Simulation summary

compound  system  theory  remark  result
SiO2 (amorphous, surface OH: 4.1 nm⁻²)  band of the Si-O stretch of OH bonded to Si (mixed with the bend of OH bonded to Si; motion of the slab's own bonds; the higher in wavenumber of 2 such; one mode per cell) at the reacting site after the step O-H* + HfCl4 → O-HfCl3* + HCl, 1.5 nm² supercell  DFT-PBEsol  not checked against measurements; one small patch, and a learned potential made the glass; the product may have lower forms; rough, from few k-points  integrated IR absorption intensity per cell, summed over both in-plane polarisations 4.6 km/mol
otherwise H-terminated Si(110)  band of the Si-H stretch of SiH2 bonded to Cl and Si (2 modes per cell) at the reacting site before the step SiH2Cl* → SiH* + HCl(g) (at two bonded surface atoms (Si-SiH2Cl and Si-H)), 1.3 nm² supercell  DFT-PBEsol  not checked against measurements  IR band intensity per simulation cell (electric field along the surface normal) 2.3 km/mol